Hf3ZrC2 [Pm, no. 6] by r2SCAN → density of states within about 0.4 eV of the Fermi level 0.533 states/eV per atom, energy relative to the R-3m order -0.087 meV/atom
Hf3ZrSb4O2 [Amm2, no. 38] by vdW-DF2 → density of states within about 0.2 eV of the Fermi level 0.173 states/eV per atom
C8H12N4 [P-1, no. 2], under uniaxial strain of +2.4% in the [001] direction by LDA → calculated band gap 2.87 eV
ZnTl2CdF6 [P4/mmm, no. 123], under an applied pressure of 3 GPa by HSE06 → calculated band gap 5.12 eV